{"formula": "AgBC4PN3", "sg": "R3m", "xc": "DFT-r2SCAN", "remark": "doubtful", "direction-averaged hole mass mh (harmonic mean) [m0]": 2.191}
{"formula": "Bi3 In1 S1 Te5", "sg": "Cm", "xc": "DFT-r2SCAN", "direction-averaged hole mass mh (harmonic mean) [m0]": 0.700}
{"formula": "HfPt2S3Se3", "sg": "P3m1", "xc": "DFT-r2SCAN", "direction-averaged hole mass mh (harmonic mean) [m0]": 0.354}
{"formula": "Ba1 I1 La1 O6", "sg": "P312", "xc": "WC", "direction-averaged hole mass mh (harmonic mean) [m0]": 1.500}
{"formula": "ilmenite LiNbO3", "case": "+2.25% strain applied along the [1-100] axis", "xc": "GLLB-SC", "remark": "doubtful", "direction-averaged hole mass mh (harmonic mean) [m0]": 2.263}
{"formula": "La2 O7 Zr2", "sg": "Fd-3m", "case": "+1.2% (111) biaxial strain", "xc": "DFT-PBEsol", "remark": "doubtful", "direction-averaged hole mass mh (harmonic mean) [m0]": 0.802}
{"formula": "GaAl4P2As3", "sg": "R3m", "case": "+1.8% shear strain between [11-20] and [0001]", "xc": "DFT-r2SCAN", "direction-averaged hole mass mh (harmonic mean) [m0]": 0.267, "strain energy per atom [meV/atom]": 0.942, "shear stress [GPa]": 0.767}
{"formula": "C30H18", "sg": "P21/c", "case": "at 2 GPa", "xc": "SCC-DFTB+LJ (tight binding)", "remark": "doubtful", "direction-averaged hole mass mh (harmonic mean) [m0]": 3.973}
{"formula": "C5H9Br4Hg2NO2", "sg": "P1", "xc": "DFT (LDA)", "remark": "doubtful", "direction-averaged hole mass mh (harmonic mean) [m0]": 1.796}
{"formula": "C10H12N2", "sg": "P21/c", "case": "at 2 GPa", "xc": "PBEsol+D3(BJ)", "direction-averaged hole mass mh (harmonic mean) [m0]": 1.549}
{"formula": "Bi2 O6 Pd1 Sr1", "sg": "R3", "xc": "DFT (LDA)", "direction-averaged hole mass mh (harmonic mean) [m0]": 1.988}
{"formula": "In2 S1 Se1", "sg": "P-6m2", "case": "(0001)-plane biaxial strain: +2%, cell clamped out of plane", "xc": "r2SCAN+D4", "direction-averaged hole mass mh (harmonic mean) [m0]": 0.262, "strain energy per atom [meV/atom]": 6.457, "⟨σ∥⟩ (tension positive) [GPa]": 1.816}
{"formula": "K2MnCl4Br2", "sg": "I4/mmm", "case": "+1.2% uniaxial strain along [001]", "xc": "DFT-PBEsol", "remark": "doubtful", "direction-averaged hole mass mh (harmonic mean) [m0]": 1.197}
{"formula": "Ga1 In3 Se2 Te2", "sg": "R3m", "xc": "r2SCAN+D3(BJ)", "remark": "doubtful: the gap is so narrow that the bands may be inverted", "direction-averaged hole mass mh (harmonic mean) [m0]": 0.257}
{"formula": "C1 Ga4 O4", "sg": "Cmc21", "xc": "DFT-PBEsol", "remark": "doubtful", "direction-averaged hole mass mh (harmonic mean) [m0]": 0.791}
{"formula": "Hf1 Rb4 S4", "sg": "I-42m", "xc": "DFT-r2SCAN", "direction-averaged hole mass mh (harmonic mean) [m0]": 2.940}
{"formula": "O5 Sc2 Sr2", "sg": "P4/mmm", "case": "-1% strain applied along the [100] axis", "xc": "DFT (LDA)", "remark": "doubtful", "direction-averaged hole mass mh (harmonic mean) [m0]": 1.162}
{"formula": "TlInCl6", "sg": "C2", "case": "-1.2% biaxial strain in the (001) plane", "xc": "PBEsol+D3(BJ)", "remark": "doubtful", "direction-averaged hole mass mh (harmonic mean) [m0]": 2.743}
{"formula": "Cs1 Se3", "sg": "P-1", "xc": "DFT-PBEsol", "direction-averaged hole mass mh (harmonic mean) [m0]": 1.724}
{"formula": "N1 O2 Tl1", "sg": "P3121", "case": "-2.4% (0001) biaxial strain", "xc": "DFT-HSE06", "remark": "doubtful", "direction-averaged hole mass mh (harmonic mean) [m0]": 1.679}
{"formula": "Au2B2S2TeSe", "sg": "C2", "xc": "DFT-r2SCAN", "direction-averaged hole mass mh (harmonic mean) [m0]": 0.554}
{"formula": "La1 O4 P1", "sg": "I41/a", "xc": "DFT-r2SCAN", "direction-averaged hole mass mh (harmonic mean) [m0]": 2.618}
{"formula": "C6H12", "sg": "P21/c", "case": "at 3 GPa", "xc": "vdW-DF-cx", "remark": "doubtful", "direction-averaged hole mass mh (harmonic mean) [m0]": 2.086}
{"formula": "C24H20Si", "sg": "P-421c", "case": "+1% (110) biaxial strain", "xc": "r2SCAN+D3(BJ)", "remark": "doubtful: the cell isn't fully relaxed", "direction-averaged hole mass mh (harmonic mean) [m0]": 2.704, "strain energy per atom [meV/atom]": 0.120, "⟨σ∥⟩ (tension positive) [GPa]": 0.226}
{"formula": "Cs3SbO4", "sg": "Imm2", "xc": "PBEsol+D3", "remark": "doubtful", "direction-averaged hole mass mh (harmonic mean) [m0]": 4.535}
{"formula": "BaSrSnO4", "sg": "Cmcm", "xc": "DFT-PBEsol", "remark": "doubtful", "direction-averaged hole mass mh (harmonic mean) [m0]": 1.383}
{"formula": "Mg1 Mn5 Te6", "sg": "P3m1", "xc": "DFT-r2SCAN", "direction-averaged hole mass mh (harmonic mean) [m0]": 0.336, "maximum site-projected spin moment [Bohr magnetons]": 4.483}
{"formula": "Li1 Rh1 Se2", "sg": "R-3m", "xc": "DFT-r2SCAN", "direction-averaged hole mass mh (harmonic mean) [m0]": 1.964}
{"formula": "K1 Rh1 Se2", "sg": "R-3m", "case": "+1% strain applied along the [0001] axis", "xc": "MVS", "direction-averaged hole mass mh (harmonic mean) [m0]": 1.308}
{"formula": "C20H8Br2Mn2O8S2", "sg": "P-1", "xc": "r2SCAN+rVV10", "remark": "doubtful", "direction-averaged hole mass mh (harmonic mean) [m0]": 4.376}
{"formula": "O3 W1", "sg": "P-421m", "case": "shear strain of +1.5% between the [110] and [001] directions", "xc": "mBJ", "remark": "doubtful", "direction-averaged hole mass mh (harmonic mean) [m0]": 1.777}
{"formula": "Au1 O2 Rh1", "sg": "P63/mmc", "xc": "LAK", "direction-averaged hole mass mh (harmonic mean) [m0]": 4.208}